With r2SCAN meta-GGA, we obtain for W substituted at the Zr position in non-crystalline Zr41Si11N48 (mean over sites) (remark: not checked against measurements; a learned potential made the glass; some hops don't start from their lowest state; some hops differ from the host atom's; sites were chosen for an easy hop of the host's atom) a defect-pair binding energy with a neighbouring V_Zr (positive: attractive, negative: repulsive) of 0.24 eV and an excess activation energy of vacancy-mediated hopping over Zr's own (hop barrier difference less vacancy binding) of -0.22 eV.
With PBEsol on r²SCAN geometries, we obtain for Al substituted at the Zr position in non-crystalline Ni50Zr50 (mean over sites) (remark: not checked against measurements; a learned potential made the glass; some hops differ from the host atom's; only 2 sites gave a value; sites were chosen for an easy hop of the host's atom) a defect-pair binding energy with a neighbouring V_Zr (positive: attractive, negative: repulsive) of -0.08 eV.
Calculations on Ir on Zr's site in amorphous Ni50Zr50 (mean over sites) with PBEsol on r²SCAN geometries (remark: not checked against measurements; a learned potential made the glass; some hops differ from the host atom's; only 1 site gave a value; sites were chosen for an easy hop of the host's atom) yield a defect-pair binding energy with a neighbouring V_Zr (positive: attractive, negative: repulsive) of -0.24 eV.
Calculations on Ru substituted at the Zr position in non-crystalline Zr41Si11N48 (mean over sites) with r2SCAN meta-GGA (remark: not checked against measurements; a learned potential made the glass; some hops don't start from their lowest state; some hops differ from the host atom's; sites were chosen for an easy hop of the host's atom) yield a defect-pair binding energy with a neighbouring V_Zr (positive: attractive, negative: repulsive) of -0.61 eV.
Calculations on Cu substituted at the Zr position in non-crystalline Zr41Si11N48 (mean over sites) with r2SCAN meta-GGA (remark: not checked against measurements; a learned potential made the glass; some hops differ from the host atom's; some hops don't start from their lowest state; sites were chosen for an easy hop of the host's atom) yield a defect-pair binding energy with a neighbouring V_Zr (positive: attractive, negative: repulsive) of -1.03 eV.
With RPBE on r²SCAN geometries, we obtain for W substituted at the Zr position in non-crystalline Ru50Zr50 (mean over sites) (remark: not checked against measurements; a learned potential made the glass; only 1 site gave a value; sites were chosen for an easy hop of the host's atom) a defect-pair binding energy with a neighbouring V_Zr (positive: attractive, negative: repulsive) of -0.12 eV and a hopping barrier to a neighbouring vacant Zr site of 0.69 eV.
Calculations on Mo substituted at the Zr position in non-crystalline ZrB2 (mean over sites) with PBEsol on r²SCAN geometries (remark: not checked against measurements; a learned potential made the glass; sites were chosen for an easy hop of the host's atom) yield a defect-pair binding energy with a neighbouring V_Zr (positive: attractive, negative: repulsive) of 0.03 eV.